{"compound": "NpRb2Se3", "space_group": "C2/m", "method": "r2SCAN+rVV10", "formation energy per atom [eV/atom]": -1.61}
{"compound": "W2GdRbO8", "space_group": "C2/c", "method": "r²SCAN", "formation energy per atom [eV/atom]": -2.75}
{"compound": "CuPt9Fe2", "space_group": "P4/mmm", "method": "r²SCAN", "formation energy per atom [eV/atom]": -0.25}
{"compound": "CrSAt", "space_group": "Pmmn", "method": "r2SCAN+rVV10", "formation energy per atom [eV/atom]": -0.75}
{"compound": "C18H26CuN4O4S2", "space_group": "P-1", "method": "r2SCAN+rVV10", "formation energy per atom [eV/atom]": -0.20}
{"compound": "Pd2Ca3Ba2", "space_group": "C2/m", "method": "r²SCAN", "formation energy per atom [eV/atom]": -0.40}
{"compound": "Zn4CuCa", "space_group": "Pmma", "method": "r²SCAN", "formation energy per atom [eV/atom]": -0.18}
{"compound": "C4H6O3S2", "space_group": "P21/c", "method": "r2SCAN+rVV10", "formation energy per atom [eV/atom]": -0.43}
{"compound": "SnCu2F8", "space_group": "C2/m", "method": "r²SCAN", "formation energy per atom [eV/atom]": -2.18}
{"compound": "MnAg3Zn12", "space_group": "P4/mmm", "method": "r²SCAN", "formation energy per atom [eV/atom]": -0.02}
{"compound": "Al5Ni2Ca", "space_group": "Immm", "method": "r²SCAN", "formation energy per atom [eV/atom]": -0.51}
{"compound": "C8H20N22O6", "space_group": "P-1", "method": "r2SCAN+rVV10", "formation energy per atom [eV/atom]": -0.12}
{"compound": "bcc Be", "method": "r²SCAN", "formation energy per atom [eV/atom]": 0.10}
{"compound": "La4NiSb", "space_group": "P21/m", "method": "r²SCAN", "formation energy per atom [eV/atom]": -0.58}
{"compound": "KCuCoBr5", "space_group": "C2/c", "method": "r2SCAN+U+rVV10", "formation energy per atom [eV/atom]": -0.87}
{"compound": "Rh5Zr2Hf", "space_group": "Pbam", "method": "r²SCAN", "formation energy per atom [eV/atom]": -0.90}
{"compound": "NpSr3O6", "space_group": "R-3", "measured": "NpSr3O6 (phase not stated): formation enthalpy = -3125.8 kJ/mol (single crystal, 298 K)", "method": "r²SCAN", "formation energy per atom [eV/atom]": -3.26}
{"compound": "CdLaTlBr6", "space_group": "P-31c", "method": "r2SCAN+rVV10", "formation energy per atom [eV/atom]": -1.51}
{"compound": "Zn2Fr6O5", "space_group": "Cm", "method": "r2SCAN+rVV10", "formation energy per atom [eV/atom]": -1.35}
{"compound": "AuBr2Cl", "space_group": "P21/c", "method": "r2SCAN+rVV10", "formation energy per atom [eV/atom]": -0.26}
{"compound": "MnZnAs2O7", "space_group": "P21/c", "method": "r2SCAN+U", "formation energy per atom [eV/atom]": -1.66}
{"compound": "La3SI7", "space_group": "P3m1", "method": "r2SCAN+rVV10", "formation energy per atom [eV/atom]": -1.79}
{"compound": "WNbTaTi", "space_group": "Cmm2", "method": "r²SCAN", "formation energy per atom [eV/atom]": 0.01}
{"compound": "Pt3IrNi4", "space_group": "C2/m", "method": "r²SCAN", "formation energy per atom [eV/atom]": -0.07}
{"compound": "Sn2Zn9Y3", "space_group": "Immm", "method": "r²SCAN", "formation energy per atom [eV/atom]": -0.39}
{"compound": "ZrCaP2", "space_group": "R-3m", "method": "r²SCAN", "formation energy per atom [eV/atom]": -1.48}
{"compound": "TiNpKO5", "space_group": "C2/c", "method": "r²SCAN", "formation energy per atom [eV/atom]": -3.08}
{"compound": "Sc4Rh", "space_group": "I4/m", "method": "r²SCAN", "formation energy per atom [eV/atom]": -0.41}
{"compound": "FePb2O5", "space_group": "Cmcm", "method": "r2SCAN+U", "formation energy per atom [eV/atom]": -1.17}
{"compound": "Rb4US5", "space_group": "I4", "method": "r2SCAN+rVV10", "formation energy per atom [eV/atom]": -1.44}
{"compound": "AlPd14Cr", "space_group": "P4/mmm", "method": "r²SCAN", "formation energy per atom [eV/atom]": -0.20}
{"compound": "TiAg8Se6", "space_group": "Pmn21", "method": "r²SCAN", "formation energy per atom [eV/atom]": -0.35}